DFT results

When CdSnAt4 (P2_1/m, No. 11) is calculated with HSE06 (remark: doubtful: it includes the strain energy of another functional's geometry), the CdAt2–SnAt2 mixing energy (R-3m endmembers as reference) is 9.507 meV atom⁻¹.